First-principles data

crystal, symmetry, functional, formation energy [eV per atom]
ordered In0.5Ga1.5PBi, P-4m2, DFT (LDA), -0.06